formula & method & resistance-area product [fΩ m²] \\
\hline
Σ19 grain boundary in molybdenum with boundary plane (116) & r2SCAN (on a learned potential's structure) & 0.82 \\